Calculated properties

| Compound | Space group | System | Functional | Remark | Result |
|---|---|---|---|---|---|
| S5Se3VW3 | Pm | - | optB86b-vdW | - | density of states within about 0.4 eV of the Fermi energy 0.300 states/eV per atom |
| Ca2Pd3NiAs4 | P-4m2 | - | OFR2 | - | density of states within about 0.4 eV of the Fermi energy 0.517 states/eV per atom |
| InNZr3 | Cmcm | Va_In×, supercell of 30 atoms | HISS | - | density of states within about 0.4 eV of the Fermi energy 0.437 states/eV per atom |
| B2Mo5P | I4/mcm | - | SOGGA11 | - | density of states within about 0.4 eV of the Fermi energy 0.668 states/eV per atom |
| Cr3W | Fm-3m | - | PBEsol+U | doubtful | density of states within about 0.4 eV of the Fermi energy 0.676 states/eV per atom |
| AlAs4Ga5N2 | Cm | - | mBEEF | - | density of states within about 0.4 eV of the Fermi energy 0.025 states/eV per atom |
| Mo3Te8Ti | Cm | Va_Te× (site 2 of 4), supercell of 24 atoms | r2SCAN+rVV10 | - | density of states within about 0.4 eV of the Fermi energy 0.515 states/eV per atom |
| Fe2KLaO6 | P4/mmm | Mn_Fe, 1 of 8 replaced | DFT (r2SCAN) | - | density of states within about 0.4 eV of the Fermi energy 0.131 states/eV per atom; spin polarization near the Fermi level 36.93 %; total magnetization of the cell 30.92 Bohr magnetons; largest on-site spin moment 3.517 Bohr magnetons |
| MoNb5Sn2 | P-4m2 | - | BEEF-vdW | - | density of states within about 0.4 eV of the Fermi energy 1.073 states/eV per atom |
| CoNi4Si10 | C2/m | - | DFT (r2SCAN) | - | density of states within about 0.4 eV of the Fermi energy 0.200 states/eV per atom |
| P2Pd7Sc | I4/mmm | P_Pd× (11-fold site), supercell of 30 atoms | N12 | - | density of states within about 0.4 eV of the Fermi energy 0.436 states/eV per atom |
| GaRu4Zr3 | R-3m | - | r2SCAN+SOC | - | density of states within about 0.4 eV of the Fermi energy 0.382 states/eV per atom |